Calculations on the reaction CoCp(CO)2 → Co(C5H5)(CO)* + CO (neutral ligand's displacement) on α-cristobalite SiO2(101) with 4.9 single silanols per nm² (1.63 nm² cell) with transition-state theory on ωB97M-V//r²SCAN+rVV10 (remark: not checked against measurements) yield a log10 of the rate of crossing the barrier in s⁻¹ (from the gas at 1 Torr, per free site, 100 °C) of -12.5, a log10 of the rate of crossing the barrier in s⁻¹ (from the gas at 1 Torr, per free site, 200 °C) of -9.7, a log10 of the rate of crossing the barrier in s⁻¹ (from the gas at 1 Torr, per free site, 300 °C) of -7.8, a log10 of the rate of crossing the barrier in s⁻¹ (from the gas at 1 Torr, per free site, 400 °C) of -6.5, a log10 of the rate constant of crossing the barrier in s⁻¹ (from the adsorbed state, 100 °C) of -9.0 and a log10 of the rate constant of crossing the barrier in s⁻¹ (from the adsorbed state, 200 °C) of -4.2. With transition-state theory on RPBE//r²SCAN+rVV10, we obtain for the reaction GeH3SiH3(g) → GeH2SiH3* + H* (dissociative adsorption) at neighbouring atoms of two dimers in one row (bare Si and bare Si) on otherwise H-terminated Si(001)-(2×1) (in-plane supercell area 2.36 nm²) (remark: r2SCAN+rVV10 missed its lab check on barriers) a log10 of the rate of crossing the barrier in s⁻¹ (from the gas at 1 Torr, per free site, 400 °C) of 0.8, a log10 of the rate of crossing the barrier in s⁻¹ (from the gas at 1 Torr, per free site, 600 °C) of 1.0, a log10 of the rate of crossing the barrier in s⁻¹ (from the gas at 1 Torr, per free site, 800 °C) of 1.1 and a log10 of the rate of crossing the barrier in s⁻¹ (from the gas at 1 Torr, per free site, 1000 °C) of 1.3. Calculations on the etch step (*Ge)SiH2F + HCl(g) → *GeH + SiH2ClF(g) (HCl breaking the last Si-Ge back bond) on H-terminated Ge(111) (one H per surface Ge atom) (A<sub>cell</sub> = 1.25 nm²) with transition-state theory on HSE06-D3(BJ)//r²SCAN+rVV10 with a ωB97M-V cluster correction (remark: r2SCAN+rVV10 missed its lab check on barriers) yield a log10 of the rate of crossing the barrier in s⁻¹ (from the gas at 1 Torr, per free site, 25 °C) of -17.5, a log10 of the rate of crossing the barrier in s⁻¹ (from the gas at 1 Torr, per free site, 250 °C) of -9.0, a log10 of the rate of crossing the barrier in s⁻¹ (from the gas at 1 Torr, per free site, 600 °C) of -4.4, a log10 of the rate constant of crossing the barrier in s⁻¹ (from the adsorbed state, 25 °C) of -11.7 and a log10 of the rate constant of crossing the barrier in s⁻¹ (from the adsorbed state, 250 °C) of -1.9.